Computed values

| compound | space group | theory | calculated band gap [eV] | measured |
|---|---|---|---|---|
| NaTl2CrF6 | Fm-3m | r2SCAN | 3.10 | - |
| RbF·2H2O | I4/mcm, no. 140 | DD-r2SCANH with spin-orbit coupling | 10.73 | - |
| rubidium niobate (RbNbO3) | Cmcm, no. 63 | r2SCAN | 4.78 | - |
| CdSnAs2 | Pmc21 | PBE | 0.00 | CdSnAs2 (chalcopyrite, I-42d): band gap = 0.26 eV |